1. CuAu-I ordered InGaAs2 (space group P-4m2), interstitial Pd, an ordered alloy, in the lowest form on its migration path: PBEsol (remark: a rival form or path lies close; not checked against measurements) lowest principal elastic dipole moment at charge 0 (positive sign: defect expands the lattice) 1.6 eV, second-largest principal component of the elastic dipole tensor for charge state 0 (positive if the defect expands the lattice) 1.9 eV, elastic dipole tensor, max. principal value (q = 0, > 0 for expansion) 3.8 eV
2. Ni-on-Ru substitutional defect at a CsCl-type RuAl Σ5 (210)[001] symmetric tilt CSL boundary, 0.84 solute atoms per nm²: PBEsol (remark: not checked against measurements; the solute's site lies off the boundary plane) segregation energy from the same sort of site in bulk RuAl (negative if bound) at the most stable site 0.05 eV
3. non-crystalline In-Zn oxide of metal composition In:Zn = 1:2, In atom (bonded to 6 O; 3.25 Å from the defect) at an O vacancy (charge +2; the missing O was bonded to 2 In and 2 Zn; nearest metals Zn at 2.2 Å, Zn at 2.7 Å, In at 2.8 Å, In at 3.0 Å and Zn at 3.1 Å): HSE06 on r2SCAN geometries (remark: such values missed their lab check, which had only other elements; a learned potential made the glass) nuclear quadrupole interaction constant C_Q(¹¹⁵In) 295 MHz
4. alpha-quartz silica (space group P3221), P–S complex (P_{Si}–S_{O}), charge 0, spin 1/2, about C1 symmetry, nucleus: O with 1 P at 1.59 Å and 1 Si at 1.64 Å, 1.59 Å from the atom with the most spin: r2SCAN on HSE06 geometries (remark: this charge is never the stable one) ¹⁷O nuclear quadrupole coupling e²Qq/h -7.21 MHz, N↑ − N↓ in the atom's Voronoi cell 0.014 electrons
5. amorphous InGaZnO_x (In/Ga/Zn molar ratio 1/3/6), O atom (bonded to 1 Ga and 3 Zn; 3.04 Å from the defect) at interstitial H (charge -1; as H on metal; nearest metals Zn at 1.7 Å, Zn at 1.9 Å, Zn at 2.0 Å, Zn at 3.1 Å and Zn at 3.4 Å): r2SCAN (remark: such values missed their lab check; a learned potential made the glass; usually not the lowest form at this charge; includes a lasting rearrangement of the glass; the sign means little, as η is near 1) ¹⁷O quadrupole coupling constant (C_Q) -2.02 MHz, ηQ 0.98
6. IrAl (space group Pm-3m), vacancy-mediated migration of Mo, on Ir's site, paired with a vacancy of Ir: r2SCAN (remark: this method missed its lab check; the ideal crystal is unstable in this method; may not be converged with the cell's size; a structure wasn't relaxed in its final electronic state; an upper bound) Ea for diffusion at constant cv 5.43 eV
7. bare Mo(110), C atom (bonded to 3 H and C, and to Mo of the surface) of intact adsorbed Ta(NtBu)(NEt2)3, coverage 0.65 per nm²: r2SCAN on r2SCAN+rVV10 geometries Q_Bader of C (ground state) -0.12 e, final-state Bader charge of C, including the core-hole charge -1.18 e, change in adsorbate Bader electron population from the ground state to the core-hole state (overestimates electron transfer) 0.60
8. reaction Ni(Me-amd)* → Ni(CH3NC(CH3)NCH2)* + H* on Ni/Si-terminated NiSi(010) (axes b < a < c), Me-amd: N,N'-dimethylacetamidinate: rev-vdW-DF2 (remark: this method puts whole depositions too far uphill) ΔE_rxn (species adsorbed separately) -0.53 eV
9. additional B atom in a-Ta4N5, in one cell, at the highest saddle of the easiest endless path, with nearby atoms N 1.44, N 1.46, Ta 2.36, Ta 2.39, Ta 2.41, Ta 2.62, Ta 2.77 Å away, without zero-point energy: r2SCAN (remark: not checked against measurements; a most stable site has a host atom moved to another place, and a lower one may have been missed; the chain of hops may not join up in DFT; for H in metallic glasses such barriers are mostly above the measured ones; a learned potential made the glass) activation energy for diffusion 3.38 eV
10. Pt2Al3 (space group P-3m1), free-standing 0.44 nm thick (10-10) film, 4 atomic layers, both faces Al-terminated, 300 K, current along [1-210]: PBEsol + non-self-consistent spin-orbit coupling on rescaled r2SCAN geometries (remark: not checked against measurements; very sensitive to the Fermi level) ballistic conductance per unit width 2.19 G₀/nm, ballistic conductance per unit area 0.389 ×10¹⁵ S/m², ratio of ballistic conductance per cross-sectional area to that of the bulk 0.813, conductivity relative to bulk at the same constant relaxation time 0.496
11. bare monoclinic ZrO2(001), ordered monolayer of the alcohol C8H18O (R-OH → RO* + H*, R = octyl, H* on a surface anion), 2.48 molecules per nm², 2 per cell: rev-vdW-DF2 (remark: this kind of calculation missed its lab check) film thickness from the topmost atom of the uncoated substrate to the topmost atom of the monolayer, ignoring hydrogen 5.5 Å
12. Ir_2 supported on non-terminated Ge(100) with a p(2×2) buckled-dimer structure, lowest form found, including any reaction with the surface: PBEsol (remark: the same calculation in r2SCAN+rVV10 missed its lab check; may include a change of the surface itself; an atom lies within the surface; it reacts with the surface, and a lower structure may well be missing) binding energy per atom relative to isolated adatoms (positive = bound) -0.03 eV
13. amorphous In-Zn oxide (In:Zn = 2:1), O atom (neighbours Zn at 2.16 Å (which has 5 O), In at 2.27 Å (6 O), In at 2.28 Å (5 O), In at 2.28 Å (5 O), In at 2.34 Å (5 O); 2.38 Å from the defect) at an O vacancy holding one H (charge +1; as H on metal; the missing O was bonded to 3 In; nearest metals In at 2.0 Å, In at 2.3 Å, In at 2.4 Å, In at 3.1 Å and In at 3.2 Å): HSE06 ΔSCF on r2SCAN geometries (remark: not checked against measurements; a learned potential made the glass; the structure isn't a minimum in HSE06; without the cell's charged background, about 0.2 eV higher per unit of positive charge) O 1s core-level shift (CLS) from the mean O binding energy in the pristine film 0.38 eV
14. a-Al2O3 with 7.2 OH/nm², etch step *Al + *OH + HF(g) → *Al-F + H2O(g) (HF turning OH into H2O), 1.11 nm² cell: RPBE//r2SCAN+rVV10 (remark: not checked against measurements; a barrierless path may exist; a better way to the gas may need less; one patch of a glass that a learned potential made; other bonds change too; the surface is metastable, as it has a lower form) overall activation energy with desorption included, taken as the largest climb from any state to a later one 1.09 eV
15. InGaZnO4 (amorphous, low density, 4.75 g/cm³), O atom (bonded to 2 In and 1 Zn; 3.82 Å from the defect) at interstitial H (charge -1; as a hydroxyl; nearest metals In at 2.5 Å, Zn at 2.7 Å, Zn at 2.7 Å, In at 3.6 Å and Ga at 3.6 Å): r2SCAN (remark: not checked against measurements; a learned potential made the glass; metals trap two of the electrons, and in HSE06 such forms are almost never as stable as charge +1; without the cell's charged background, about 0.2 eV higher per unit of positive charge; with the core hole its sign may differ) initial-state contribution to the O 1s binding energy shift from the average over O atoms in the defect-free film -0.45 eV, defect-induced initial-state shift in the O 1s binding energy of the same atom -0.14 eV
16. monoclinic hafnium oxide (space group P21/c), S–H complex (S_{O}–H_{i}), on the O site with 3 Hf neighbours at a mean 2.08 Å, net spin 0 μB at charge +3 and 1 μB at charge +2: HSE06 (remark: it has rearranged away from the named sites; one charge is never the lowest (negative U); such values missed their lab check) relaxation energy in charge state +3, from the equilibrium geometry of charge state +2 2.44 eV, SHR in charge state +3, from the geometry of charge state +2 42, accepting-mode phonon energy ħΩ for charge state +3, along the +3/+2 configuration coordinate 56 meV, relaxation energy in charge state +2, from the equilibrium geometry of charge state +3 2.28 eV, SHR in charge state +2, from the geometry of charge state +3 72, accepting-mode phonon energy ħΩ for charge state +2, along the +3/+2 configuration coordinate 29 meV
17. surface reaction CH3(ads) + O(ads) → CH2(ads) + OH(ads) on Rh(100): harmonic transition-state theory on RPBE//rev-vdW-DF2 log₁₀(k1/s⁻¹), forward step, per site with θ = 1 for each adsorbed reactant, T = 200 °C 2.9, log₁₀(k1/s⁻¹), forward step, per site with θ = 1 for each adsorbed reactant, T = 300 °C 4.5, log₁₀(k1/s⁻¹), forward step, per site with θ = 1 for each adsorbed reactant, T = 400 °C 5.6, lg(k_rev/s⁻¹) at 300 °C, site-normalised, unit coverages 2.8
18. HfSiO4 (space group I41/amd), N on O's site next to N on O's site, charge -1, spin 1/2, about C1 symmetry, nucleus: Si with 3 O at 1.62 to 1.63 Å and 1 N at 1.70 Å, 1.7 Å from the atom with the most spin: r2SCAN on HSE06 geometries (remark: this charge is never the stable one) N↑ − N↓ in the atom's Voronoi cell 0.010 electrons
19. Gd–Ge co-doped polar o-phase Hf0.5Zr0.5O2 (Pca2_1) with Gd on 6.25% and Ge on 3.12% of cation sites, compensated by vacancies on 1.56% of O sites, stress-free, one quasi-random Zr15Hf14Gd2GeO63 cell: HSE06 (remark: not checked against measurements) isotropic aggregate bulk modulus, (KV + KR)/2 196 GPa, isotropic aggregate shear modulus, (GV + GR)/2 93 GPa
20. a regular Al-O bond near the interface of Al2O3 on As-terminated In0.5Ga0.5As(001), 1.0 Å into the amorphous Al2O3 from interface 1, the upper As-terminated (001) face of In0.5Ga0.5As against Al2O3, total charge 0, reaction: Al-O + HCl → Al-Cl + H-O: RPBE (remark: one path at one site in one model; the bonds that change differ from those named; an end point may not be fully relaxed; more than one step, with one saddle converged; not checked against measurements) ΔETS vs. neutral site + HCl(g) 2.69 eV
21. clean W(110), ordered monolayer of the sulfonic acid C18H38O3S (R-SO3H → RSO3* + ½ H2, R = octadecyl), 3.54 molecules per nm², 1 per cell: rev-vdW-DF2 (remark: not checked against measurements) reaction energy per molecule relative to the uncoated surface and gas-phase molecules (negative = favorable) -3.83 eV, ΔE_rxn per unit area (vs uncoated surface + gas, negative if exothermic) -13.6 eV/nm², substrate workfunction (WF) before SAM deposition 5.07 eV
22. initially clean Cu(100) after adsorption of 15.8 F atoms per nm², 1.01 nm² cell: r2SCAN+rVV10 (remark: a rebuilt layer, which a real surface needn't reach; from a provisional projection) ⟨ICOHP⟩ of intact Cu–Cu back bonds, before modification, surface Cu sites taking up 2 added F -0.89 eV, avg. ICOHP (Cu–Cu back bonds, intact), after modification, surface Cu bound to 2 added F -0.77 eV
23. h-boron nitride (space group P63/mmc), O–Si complex (O_{N}–Si_{B}), at the measured lattice, charge -1, spin 1/2, about C1 symmetry, nucleus: B with 3 N at 1.52 to 1.53 Å, 2.16 Å from the atom with the most spin: DD-PBE0 on HSE06 geometries (remark: this charge is never the stable one) isotropic ¹¹B hyperfine coupling constant 63.6 MHz, dipolar hyperfine coupling T of ¹¹B (A∥ = a_iso + 2T) 8.88 MHz, ¹¹B quadrupolar coupling constant CQ 0.53 MHz, N↑ − N↓ in the atom's Voronoi cell 0.129 electrons
24. non-crystalline Ga-Zn oxide of metal composition Ga:Zn = 5:1, Zn atom (with a share of the trapped electrons; neighbours O at 1.93, 2.00 and 2.12 Å; nearest metal Ga at 2.58 Å; 1.67 Å from the defect) at an O vacancy with one H 2.4 Å away (charge -1; as H on metal; the missing O was bonded to 2 Ga and 1 Zn; the metals nearest to the vacant site are Ga at 1.5 Å, Zn at 1.7 Å, Ga at 2.1 Å, Ga at 2.6 Å and Ga at 2.9 Å): r2SCAN (remark: not checked against measurements; a learned potential made the glass; metals trap two of the electrons; without the cell's charged background, about 0.2 eV higher per unit of positive charge; with the core hole its sign may differ) initial-state contribution to the Zn 1s binding energy shift from the average over Zn atoms in the defect-free film 0.26 eV, defect-induced initial-state shift in the Zn 1s binding energy of the same atom 0.65 eV